DFT results

| compound | space group | method | crystallographic density D_x [g/cc] | decomposition energy (negative if stable) [meV per atom] | crystal binding energy relative to isolated atoms [eV/atom] |
|---|---|---|---|---|---|
| cesium thallium indium fluoride Cs2TlInF6 | Fm-3m | r²SCAN | 5.49 | -19 | 3.88 |